Calculated properties

When a neutral vacancy on the O sublattice in CuLuO3 in Pnma (8d (0.15, 0.55, 0.7), O-rich chemical potentials) is calculated with r2SCAN, the formation enthalpy is 1.57 eV.

We ran r2SCAN on a neutral vacancy on the B sublattice in La3B2N4 in Immm (B-rich conditions) and found that its formation enthalpy is 3.12 eV.

When a neutral vacancy on the Fe sublattice in kagome iron monostannide in P6/mmm (Fe-rich conditions) is calculated with r2SCAN, the formation enthalpy is 0.57 eV.

When a neutral vacancy on the Cu sublattice in L10 CuNi in P4/mmm (Cu-rich conditions) is calculated with r2SCAN, the formation enthalpy is 1.60 eV.

When a neutral vacancy on the Ni sublattice in NiMoP8 in P-31c (Ni-rich conditions) is calculated with r2SCAN, the formation enthalpy is 3.97 eV.

We ran r2SCAN on a neutral Nb vacancy in sulvanite Cu3NbS4 in P-43m (Nb-rich) and found that its formation enthalpy is 6.24 eV.

When a neutral vacancy on the S sublattice in La4Si2O7S3 in I4_1/amd (4a position, fractional coordinates 0, 0.75, 0.12, sulfur-rich environment) is calculated with r2SCAN, the formation enthalpy is 4.77 eV.

We ran r2SCAN on a neutral vacancy on the O sublattice in stillwellite-type BaBAsO5 (Wyckoff position 6c at (0.15, 0.58, 0.32), O-rich limit) and found that its formation enthalpy is 2.24 eV.

When a neutral O vacancy in Hf3GeO8 in P-43m (site 4e at 0.2 0.2 0.2, O-rich) is calculated with r2SCAN, the formation enthalpy is 4.59 eV.

We ran r2SCAN on a neutral vacancy on the Zn sublattice in ZnSmPmLi in P4mm (Zn-rich conditions) and found that its formation enthalpy is 1.76 eV.

When a neutral vacancy on the Al sublattice in Al3Pt5 in Pbam (4h site at (0.18, 0.86, 0.5), Al-rich conditions) is calculated with r2SCAN, the formation enthalpy is 2.04 eV.

We ran r2SCAN on a neutral vacancy on the Pt sublattice in tetragonal diplatinum silicide (Pt-rich conditions) and found that its formation enthalpy is 1.80 eV.

When a neutral vacancy on the O sublattice in low clinoenstatite magnesium metasilicate (Wyckoff position 4e at (0.39, 0.22, 0.51), O-rich limit) is calculated with r2SCAN, the formation enthalpy is 5.96 eV.

When a neutral vacancy on the S sublattice in ordered SrTe0.75S0.25 in P2/c (S-rich conditions) is calculated with r²SCAN+rVV10, the formation enthalpy is 5.28 eV.

We ran r2SCAN on a neutral vacancy on the As sublattice in alpha-Rh2As (As-rich conditions) and found that its formation enthalpy is 5.10 eV.

When a neutral Au vacancy in TbAu2In in Fm-3m (Au-rich) is calculated with r2SCAN, the formation enthalpy is 0.87 eV.

When a neutral vacancy on the Cu sublattice in sulvanite copper niobium selenide (Cu-rich conditions) is calculated with r2SCAN, the formation enthalpy is 1.06 eV.

We ran r2SCAN on a neutral vacancy on the Cd sublattice in CdHgMg2S4 in I-42m (Cd-rich conditions) and found that its formation enthalpy is 4.02 eV.

We ran r²SCAN+U on a neutral vacancy on the O sublattice in Mo2Ba5O10 in Cc (4a position, fractional coordinates 0.43, 0.43, 0.36, oxygen-rich environment) and found that its formation enthalpy is 4.09 eV.

We ran r2SCAN on a neutral Ba vacancy in Ba4Ir3O10 in Cmce (site 8f at 0 0.04 0.36, Ba-rich) and found that its formation enthalpy is 6.22 eV.

We ran r2SCAN on a neutral Sr vacancy in SrCa6Ir in C2/c (Sr-rich) and found that its formation enthalpy is 0.87 eV.

When a neutral vacancy on the vanadium sublattice in barium vanadium sulfide (BaVS3) in Cc (V-rich conditions) is calculated with r2SCAN, the formation enthalpy is 4.54 eV.

When a neutral vacancy on the Cu sublattice in AlTiCu2 in Fm-3m (Cu-rich conditions) is calculated with r2SCAN, the formation enthalpy is 0.88 eV.

We ran r2SCAN on a neutral Y vacancy in Y2Pd2Cu15 in R-3m (Y-rich) and found that its formation enthalpy is 3.90 eV.

When a neutral vacancy on the Ru sublattice in SRO (SrRuO3) in C222_1 (Ru-rich conditions) is calculated with r2SCAN, the formation enthalpy is 1.25 eV.

When a neutral P vacancy in sarcopside-type Ni3(PO4)2 in P21/c (P-rich) is calculated with r²SCAN+U, the formation enthalpy is 12.00 eV.

We ran r2SCAN on a neutral vacancy on the N sublattice in NbCa2N3 in C2/c (Wyckoff site 8f, x = 0.14, y = 0.44, z = 0.06, N-rich chemical potential) and found that its formation enthalpy is 3.35 eV.

When a neutral vacancy on the S sublattice in sodalite-type Mg4P6N12S (S-rich conditions) is calculated with r2SCAN, the formation enthalpy is 5.17 eV.

When a neutral vacancy on the Mn sublattice in Cu3Au-type Mn3Ge (Mn-rich conditions) is calculated with r2SCAN, the formation enthalpy is 1.07 eV.

When a neutral vacancy on the O sublattice in AlYGeO5 in Pbam (4h site at (0.15, 0.07, 0.5), O-rich conditions) is calculated with r2SCAN, the formation enthalpy is 4.75 eV.

We ran r2SCAN on a neutral Ge vacancy in Sn3Ge in P-4m2 (Ge-rich) and found that its formation enthalpy is 1.69 eV.

When a neutral vacancy on the Hf sublattice in HfBaN2 in P4/nmm (Hf-rich conditions) is calculated with r2SCAN, the formation enthalpy is 8.88 eV.